Computed values

## Na$_2$ZnSiS$_2$Se$_2$ (Fmm2), +2.4% equibiaxial strain in (010)
WC results
average volume per atom: 25 Å³ per atom